Simulation summary

Crystal; Space group; Method; Result
Sr2IrCoSi2; P-4m2; r²SCAN+rVV10; mean atomic volume 23.4 A^3/atom
tetragonal Ti2Ir3Al; P4/mmm; MS-PBEl; computed band gap 0.00 eV